crystal; symmetry; case; method; remark; work function φ [eV]
Au5Cu; No. 123; (110) facet, 8.1 Å thick film; HSE06; -; 4.8
Au3SnBi3; -; (10-11)-oriented slab, film thickness ~14 Å, plane indexed on the ordered lattice, Pb replacing the outermost Bi atoms; r2SCAN; -; 3.7
MgNi6In5; No. 12; (100) facet, 6.5 Å thick film; r2SCAN; -; 4.6
IrAg2CuAl4; P3m1; (11-20) surface, 10.5 Å film; HSE06; doubtful: the cells may differ in a second way, such as a distortion that only some of them made, so their differences needn't come from the stated change; 4.6
Ag4In5; No. 12; (100) facet, 15.0 Å thick film; LDA; -; 4.4
Hf5Mn4Fe; No. 123; (110) facet, 8.8 Å thick film; PBEsol; -; 4.4
PdNi7; No. 166; (11-20) facet, 3.8 Å thick film; PBEsol; -; 4.6
PdZrWSe6; -; Sb(Se) defect (site 4 of 6) in a sheet, 1 in every 18 substituted; PBEsol; doubtful; 5.3
MnP-type tungsten monophosphide; -; (010) facet, 9.7 Å thick film; r2SCAN; -; 4.5
Ti4In; Immm; (010) surface, 7.8 Å film; r2SCAN; -; 3.7
Ti2ZnGe3; No. 38; (110) facet, 7.7 Å thick film; r2SCAN; -; 4.3
Ta3MoGa2C2; P3m1; (11-20) surface, 6.2 Å film; HISS+SOC; -; 3.8